Computed values

Task: estimate the MACE-MPA-0 (machine-learned potential) result for monoclinic Au3GaSn in P21/m.
Answer: mean atomic volume 21 Å^3/atom

Q: What does SCAN give for tetragonal MnBeSe2 in P-4m2 (remark: doubtful: it includes the strain energy of another functional's geometry)?
A: The excess enthalpy over a mechanical mixture of F-43m BeSe and F-43m MnSe is 45.72 meV per atom.

Task: estimate the RPA@r²SCAN result for tetragonal HfNbRh6 in P4/mmm.
Answer: excess enthalpy over a mechanical mixture of Pm-3m NbRh3 and Pm-3m HfRh3 -11.01 meV per atom

Task: estimate the rVV10 result for Zr2NbTe6 in C2/m (remark: without LO-TO splitting).
Answer: maximum zone-center phonon frequency (no LO-TO splitting) 212 cm⁻¹

Task: estimate the DD-RSH-CAM result for As incorporated on the Se sublattice (AsSe) (site 1 of 2) in monoclinic Ag2Ga2Se3Po in C2 (1 in 12).
Answer: theoretical ε(lowest unoccupied) − ε(highest occupied) 0.000 eV and largest single-site spin moment (m_max) 0.252 μ_B

Q: What does PBEsol give for the (110) surface of tetragonal Ta5Nb4Pt in P4/mmm (9.3 Å film)?
A: The density of states within about 0.2 eV of the Fermi energy is 1.056 states/eV per atom.

Task: estimate the r²SCAN result for a neutral Al monovacancy (VAl) in hexagonal Ta2CoAl3 in P63/mmc (36-atom cell).
Answer: density of states within about 0.4 eV of the Fermi energy 0.737 states/eV per atom

Task: estimate the rVV10 result for an atomically thin sheet of triclinic AuBi2F12 in P-1 (1 layer).
Answer: heat of formation -1.7 eV/atom

Task: estimate the LDA+SOC result for tetragonal Ca2Zn7In in P-4m2.
Answer: density of states within about 0.4 eV of the Fermi energy 0.452 states/eV per atom

Task: estimate the r²SCAN result for the (11-20) surface of TiAuAl in P63/mmc (4.4 Å film).
Answer: surface formation energy 1.6 J m⁻²

Q: What does r²SCAN give for the (010) surface of orthorhombic Au2GaSn2 in Cmc21 (13.0 Å film)?
A: The work function φ is 4.2 eV.

Q: What does PBEsol give for orthorhombic Ag2SiS3 in Cmc21?
A: The heat of formation is -0.4 eV/atom.

Task: estimate the optB88-vdW result for a neutral S monovacancy (VS) (site 7 of 10) in trigonal Zr2Sn2PtS10 in P3m1 (45-atom cell).
Answer: theoretical widest band gap in the vicinity of the Fermi level 0.485 eV and theoretical ε(lowest unoccupied) − ε(highest occupied) 0.485 eV

Q: What does r²SCAN give for a neutral Cu monovacancy (VCu) in tetragonal BaLaCuO4 in I4mm (35-atom cell)?
A: The average displacement of first-nearest-neighbor atoms away from the defect site is 0.157 Å and the maximum atomic displacement in the host lattice is 0.314 Å.

Task: estimate the r²SCAN+SOC result for the (100) surface of tetragonal Ag2Al in P4/nmm (4.3 Å film) (remark: doubtful).
Answer: density of states within about 0.2 eV of the Fermi energy 0.332 states/eV per atom

Task: estimate the r²SCAN result for a film, in (111) orientation, of Y6Al2C (about 11 Å thick (on the ordered crystal's own axes), with Sn for the outermost Al).
Answer: work function φ 3.5 eV